DFT results

| compound | system | theory | remark | effective electron correlation energy, U_eff, of the defect in charge state +1 [eV] | effective electron correlation energy, U_eff, of the defect in charge state 0 [eV] |
|---|---|---|---|---|---|
| interstitial O near the interface of amorphous HfO2 on amorphous SiO2 | 1.0 Å into the amorphous HfO2 from interface 2, bonded to 2 Hf + 1 O at charge +2, bonded to 2 Hf + 1 Si at charge -2 | r2SCAN meta-GGA | one site in one model; the defect moves or rebonds away from this site; the same calculation in HSE06 missed its lab check | -0.76 | 1.71 |